[one-shot HSE06 on r2SCAN+rVV10 orbitals and geometries] polar o-phase (Pca21) HfO2 (101) film with 8 layers of metal ions and vacuum on both sides, biaxially strained by -3%, positive and negative faces capped with OH⁻ and H⁺ respectively, 1 of each per 34 Å² cell, polar axis [001] (remark: this method missed its lab check; sensitive to the arrangement of H; the k-mesh can miss a band edge): ionisation energy (from the bulk band edge, polarization's positive face) = 7.19 eV, ionisation energy (from the bulk band edge, polarization's negative face) = 7.11 eV
[one-shot HSE06 on r2SCAN+rVV10 orbitals and geometries] nonpolar o-phase (Pbcn) ZrO2 (111) film with 5 layers of metal ions and vacuum on both sides, Miller indices referred to a 5.0 × 5.6 × 5.2 Å cell, NH substituted for O, 2 per 48 Å² surface cell on each side (remark: this method missed its lab check; the Pbcn crystal isn't quite a minimum; it may have no barrier to the lower form; sensitive to the arrangement of H; only metastable; the k-mesh can miss a band edge): ionisation energy (from the bulk band edge, mean of both faces) = 7.96 eV
[one-shot HSE06 on r2SCAN+rVV10 orbitals and geometries] a free-standing (011) film of 3 cation layers cut from antipolar orthorhombic (Pbca) Hf0.5Zr0.5O2, indexed on a 10.0 × 5.2 × 5.1 Å cell, Hf and Zr in alternate planes, bare (remark: not checked against measurements; the film left that phase as it relaxed, and what it became depends on the search; the k-mesh can miss a band edge): ionisation energy (face with the higher vacuum level) = 7.78 eV, ionisation energy (face with the lower vacuum level) = 7.15 eV, electron affinity (face with the higher vacuum level) = 2.76 eV, electron affinity (face with the lower vacuum level) = 2.13 eV, calculated band gap (counting any surface states) = 5.02 eV
[HSE06 on r2SCAN+rVV10 geometries] substrate-free film of 11 cation planes cut parallel to (210) from a halite-type MgO crystal (Fm-3m), clean surface (remark: not checked against measurements; the k-mesh can miss a band edge): ionisation energy (mean of both faces) = 6.22 eV, electron affinity (mean of both faces) = 1.56 eV, calculated band gap (counting any surface states) = 4.65 eV
[r2SCAN+rVV10] free-standing wurtzite (P6_3mc) ZnO(0001) slab with 3 cation layers, 2×2 cell, with 1 × (O²⁻ added on the positive face and O²⁻ taken off on the negative face) per 36 Å² cell (remark: the same calculation in HSE06 missed its lab check; the k-mesh can miss a band edge): ionisation energy (from the bulk band edge, polarization's positive face) = 6.68 eV, ionisation energy (from the bulk band edge, polarization's negative face) = 6.83 eV
[r2SCAN+rVV10] a free-standing (110) film of 5 cation layers cut from α-PbO2-type (Pbcn) GeO2, indexed on a 4.3 × 5.3 × 4.8 Å cell, bare (remark: the same calculation in HSE06 missed its lab check; the k-mesh can miss a band edge): ionisation energy (from the bulk band edge, mean of both faces) = 8.34 eV
[one-shot HSE06 on r2SCAN+rVV10 orbitals and geometries] a free-standing (101) film of 6 cation layers cut from tetragonal (P42/nmc) HfO2, indexed on a 3.6 × 3.6 × 5.2 Å cell, bare, doped with 1 Nb for Hf and 1 N for O per 45 Å² cell, dopants in the outermost cation layer (remark: not checked against measurements; the doped film is only metastable; the k-mesh can miss a band edge): ionisation energy (face near the dopants) = 7.53 eV, ionisation energy (far face) = 7.62 eV, electron affinity (face near the dopants) = 2.21 eV, electron affinity (far face) = 2.29 eV, calculated band gap (counting any surface states) = 5.33 eV
[one-shot HSE06 on r2SCAN+rVV10 orbitals and geometries] free-standing TiO2(101) thin film (rutile, P42/mnm, 3 cation layers), clean surface (remark: this method missed its lab check; the k-mesh can miss a band edge): ionisation energy (from the bulk band edge, mean of both faces) = 7.56 eV
[HSE06 on r2SCAN+rVV10 geometries] substrate-free film of 10 cation planes cut parallel to (110) from a halite-type AlN crystal (Fm-3m), clean surface (remark: not checked against measurements; the k-mesh can miss a band edge): ionisation energy (mean of both faces) = 5.20 eV, electron affinity (mean of both faces) = 2.79 eV, calculated band gap (counting any surface states) = 2.40 eV
[r2SCAN+rVV10] a free-standing (110) film of 8 cation layers cut from cubic (fluorite, Fm-3m) CeO2, with 1 × (O replaced by 2 Cl) on each face per 42 Å² cell (remark: not checked against measurements; the k-mesh can miss a band edge): ionisation energy (mean of both faces) = 8.16 eV, electron affinity (mean of both faces) = 6.45 eV, calculated band gap (counting any surface states) = 1.71 eV
[r2SCAN+rVV10] a free-standing (11-20) film of 8 cation layers cut from α (corundum, R-3c) Al2O3, indexed on a 4.8 × 4.8 × 13.0 Å cell, bare (remark: not checked against measurements; the k-mesh can miss a band edge): ionisation energy (mean of both faces) = 7.27 eV, electron affinity (mean of both faces) = 3.22 eV, calculated band gap (counting any surface states) = 4.05 eV
[r2SCAN+rVV10] free-standing wurtzite (P6_3mc) GaN(11-20) slab with 11 cation layers, clean surface (remark: not checked against measurements; the k-mesh can miss a band edge): ionisation energy (mean of both faces) = 6.10 eV, electron affinity (mean of both faces) = 3.92 eV, calculated band gap (counting any surface states) = 2.18 eV